Task: estimate the transition-state theory on PBEsol result for a single Rh adatom at a B step (with a triangular microfacet), with Cu in every second site of its edge, of Rh(111) (remark: the same calculation in r2SCAN+rVV10 missed its lab check on barriers; the adatom is metastable, as it's lower once it enters or rearranges the surface; the added element's arrangement is assumed).
Answer: single-path rate of terrace migration by hopping at 25 °C 5.2e+08 s⁻¹, single-path rate of terrace migration by hopping at 100 °C 2.8e+09 s⁻¹, single-path rate of terrace migration by hopping at 250 °C 1.9e+10 s⁻¹ and single-path rate of terrace migration by hopping at 400 °C 5.5e+10 s⁻¹

Task: estimate the harmonic transition-state theory on RPBE//rev-vdW-DF2 result for the reaction RhCl* + H* → Rh* + HCl* on Si-terminated MnP-type RhSi(011) (axes b < a < c).
Answer: log10 of the forward rate constant in s⁻¹ at 200 °C, per site at unit coverages 0.8, log10 of the forward rate constant in s⁻¹ at 300 °C, per site at unit coverages 3.1, log10 of the forward rate constant in s⁻¹ at 400 °C, per site at unit coverages 4.7 and log10 of the reverse rate coefficient in s⁻¹ per surface site at 300 °C, for unit coverages of the reacting species 12.4

Task: estimate the r²SCAN result for an O atom (bonded to 4 Zn; 3.04 Å from the defect) at interstitial H (charge -1; as H on metal; nearest metals Zn at 1.7 Å, Zn at 1.7 Å, Zn at 2.8 Å, Ga at 2.8 Å and Zn at 3.1 Å) in amorphous GaZnO_x (Ga/Zn = 1/2) (remark: not checked against measurements; a learned potential made the glass; usually not the lowest form at this charge; without the cell's charged background, about 0.2 eV higher per unit of positive charge; with the core hole its sign may differ).
Answer: O 1s binding energy shift without final-state effects, relative to the O average in the defect-free film -0.12 eV and O 1s BE shift (initial state only, same atom, defective minus pristine) -0.24 eV

Q: What does RPBE//r2SCAN+rVV10 give for the reaction Mg* + TiCl4(g) → [1 Ti in Mg's place, with 2 Cl adsorbed]* + MgCl2(g) at a top Mg atom (originally bonded to 5 O) on clean MgO(100) (1.41 nm² slab cell) (remark: not checked against measurements)?
A: The energy of reaction for the conversion is -0.08 eV.

Q: What does DD-r2SCAN give for interstitial Al in diamond cubic Si (Fd-3m) (in its lowest form at each charge)?
A: The (+/2+) CTL above the VBM is 0.18 eV, the dε(+2/+1)/dP, referenced to the VBM is 0 meV/GPa and the pressure derivative of the (+2/+1) level depth below the conduction-band minimum is -17 meV/GPa.
Measurements on Si (Fd-3m) find a defect level above the valence band of 0.17 eV (for Al, interstitial Al, tetrahedral site, double donor (+/++), approximate, DLTS and EPR).

Q: What does transition-state theory on rev-vdW-DF2//r2SCAN+rVV10 give for benzoic acid adsorbed on bare tungsten(110) (10 Pa gas pressure, 1.13 nm² cell) (remark: this method missed its lab check on desorption)?
A: The log10 of the equilibrium fractional coverage by the intact molecule at 250 °C, ignoring reactions is 0.0.

Task: estimate the PBE0-D3(BJ)//ωB97X-D3(BJ) result for the gas-phase protolysis Pt(MeCp)(CH3)3 + HCl → Pt(MeCp)(CH3)2Cl + CH4 (remark: the same calculation in ωB97M-V missed its lab check on transition metals' reaction enthalpies).
Answer: ΔH of reaction at 298 K -76.7 kJ/mol

Task: estimate the r2SCAN on r2SCAN+rVV10 geometries result for the reaction P=O + H2O → P(OH)-OH of one molecule with one P=O bond in phosphosilicate glass (P/Si molar ratio 0.125, simulated as Si32P4O74) (at one 1.45 Å bond picked for a low transition state and for a low product, with the attacked P bonded to 4 O, and the double bond's O to 1 P) (remark: not checked against measurements; the glass is a bond-switching model).
Answer: initial-state energy (molecule next to the bond) referenced to the free gas and the bare glass -0.17 eV

Q: What does r²SCAN give for an In atom (with a share of the trapped electrons; neighbours O at 2.22, 2.23 and 2.45 Å; nearest metal Ga at 2.95 Å; 2.9 Å from the defect) at interstitial H (charge -1; as a hydroxyl; nearest metals Ga at 2.3 Å, In at 2.5 Å, Ga at 2.6 Å, In at 2.8 Å and Ga at 2.9 Å) in amorphous InGaZnO_x (In/Ga/Zn molar ratio 1/2/1) (remark: a learned potential made the glass; it may ionize in a larger cell; metals trap two of the electrons, and in HSE06 such forms are almost never as stable as charge +1; includes a lasting rearrangement of the glass)?
A: The number of s electrons gained within the atom's sphere on introducing the defect is 0.36.

Q: What does TASK give for a missing N atom near the SiO2-on-Si3N4 interface (at a depth of 4.6 Å in amorphous Si3N4 from interface 1, 3-fold coordinated by Si) (remark: one site in one model; the same calculation in HSE06 missed its lab check)?
A: The (0/-1) charge transition level above the VBM of amorphous Si3N4 is 3.17 eV and the (-1/-2) charge transition level above the VBM of amorphous Si3N4 is 3.06 eV.

Q: What does rev-vdW-DF2 give for NH* → H* + N* on Al/Rh-terminated RhAl(110) (remark: this method missed its lab check)?
A: The activation barrier relative to the adsorbed reactant is 1.72 eV.

Task: estimate the RPBE result for Al self-adatom on fcc Al(110) (larger 160-site slab cell, bulk-terminated surface) (remark: the same calculation in r2SCAN missed its lab check; this ideal face wouldn't be stable in equilibrium).
Answer: migration energy along [-110] 0.38 eV and E_m (⊥ [-110]) 0.38 eV